DFT results

Calculations on Bi incorporated on the Te sublattice (Bi_Te) in As2Cu2Mg3Te in P4/mmm (1 in every 4 substituted) with DFT-PBEsol yield a ΔE_sub of 1.42 eV. With DFT-PBEsol, we obtain for As incorporated on the O sublattice (As_O) (site 3 of 6) in ordered Ta1.5Nb0.5O5 in Amm2 (1 in every 20 substituted) a ΔE_sub of 5.89 eV. Calculations on Rb incorporated on the Ba sublattice (Rb_Ba) in BaPPt in P213 (1 in every 8 substituted) with DFT (LDA) (remark: doubtful: it includes the strain energy of another functional's geometry) yield a ΔE_sub of 1.64 eV. Calculations on Ge substituting for Si in HfPdSi in Pnma (1 in 8) with rev-vdW-DF2 (remark: doubtful: it includes the strain energy of another functional's geometry) yield a ΔE_sub of 0.47 eV. Calculations on Sb incorporated on the Se sublattice (Sb_Se) (site 1 of 3) in HfSSe3Sn in P3m1 (1 in every 12 substituted) with DFT-PBE (remark: doubtful: it includes the strain energy of another functional's geometry) yield a ΔE_sub of 2.58 eV. With optB88-vdW, we obtain for V substituting for Mo in WMoSe3Te in P3m1 (1 in 4) (remark: doubtful: it includes the strain energy of another functional's geometry) a ΔE_sub of -0.01 eV. With DFT-PBEsol, we obtain for Cd incorporated on the Al sublattice (Cd_Al) (next to 8 Al and 4 Ga) in ordered Ga0.5Al0.5 in Pm (1 in every 16 substituted) a ΔE_sub of 0.41 eV. Calculations on Ag incorporated on the Cu sublattice (Ag_Cu) in CuNaO2 in C2/m (1 in every 6 substituted) with PET-MAD-S 1.6+D3(BJ) (machine-learned potential) yield a ΔE_sub of 1.54 eV.